- Ni7Pt2FeMn2 (space group Cmmm), neutral Fe_Pt center, 24-atom host supercell: r2SCAN mean density of states in a window of roughly ±0.4 eV centred on EF 0.518 states/eV per atom, spin polarisation near the Fermi level -34.80 %, net magnetic moment of the simulation cell (spin only) 35.36 μ_B, maximum spin magnetic moment on a single atom 3.810 μ_B
- AgYSe2(001) (space group P212121), 20.4 Å thick film: HSE06 theoretical smallest direct gap 2.127 eV
- ZnCo2Zr3 (space group P4/mmm), neutral N_i center, 24-atom host supercell: TM mean density of states in a window of roughly ±0.4 eV centred on EF 0.883 states/eV per atom
- In2Al3P3Sb2 (space group R3m), (11-20) surface, 6.2 Å film: HSE06 conduction band minimum below the vacuum level 4.61 eV
- CuGa7Te9 (space group P1), long dopant–dopant distance: PET-OMat-S (machine-learned potential) (remark: doubtful: the cells may differ in a second way, such as a distortion that only some of them made, so their differences needn't come from the stated change) energy change ΔE on forming the pair from isolated defects -2.108 eV
- ZrNbFe2P2 (space group Pmn21): r2SCAN mean density of states in a window of roughly ±0.4 eV centred on EF 0.584 states/eV per atom, modulus of rigidity (Hill average) 139.7 GPa, isotropic Young's modulus in the Voigt–Reuss–Hill (VRH) scheme 350.0 GPa, ZrFeP–NbFeP mixing energy (Pnma endmembers as reference) 6.622 meV/atom, ν_VRH 0.252, longitudinal acoustic velocity (polycrystalline average) 7.490 km s⁻¹
- Ni2HfSi2 (space group I4/mmm), Al_Ni center, 1 in every 10 substituted: PBEsol mean density of states in a window of roughly ±0.4 eV centred on EF 0.434 states/eV per atom
- AlCuPtMn(110) (space group F-43m), 6.4 Å thick film: PBEsol+DMFT maximum dynamically screened moment of a d shell in the paramagnetic state 3.873 μ_B, highest instantaneous on-site magnetic moment of the d electrons 3.960 μ_B
- CsKSeF6 (space group P312), neutral Se interstitial, 27-atom cell: GW (G0W0 from r2SCAN) theoretical gap between the highest occupied and lowest unoccupied levels 3.767 eV
- W3TaN4 (space group Pmm2), neutral V_Ta center, 32-atom host supercell: HSE03 mean density of states in a window of roughly ±0.4 eV centred on EF 0.345 states/eV per atom
- full-Heusler SnCo2Mn, Pt_Co center, 1 in every 16 substituted: PET-OMat-S (machine-learned potential) substitution energy E_sub -0.35 eV
- HfTi2Ga2 (space group P4/mbm), (100) surface, 7.2 Å film: HSE06 theoretical VBM–CBM gap 0.00 eV
- V2O5 (space group Cc), neutral v_O center (site 5 of 5), 28-atom host supercell: PBEsol+DMFT maximum dynamically screened moment of a d shell in the paramagnetic state 0.850 μ_B, highest instantaneous on-site magnetic moment of the d electrons 1.607 μ_B
- SrPd2Bi (space group R-3m): PBEsol (remark: doubtful) mean density of states in a window of roughly ±0.4 eV centred on EF 0.474 states/eV per atom
- Mo4WS5Se5 (space group Cm), 2D form, 2 ML: r2SCAN+D3(BJ) (remark: doubtful) conduction band minimum below the vacuum level 4.32 eV
- PtSn4S9Se (space group Cm): LDA (remark: doubtful: it includes the strain energy of another functional's geometry) E_form -0.52 eV per atom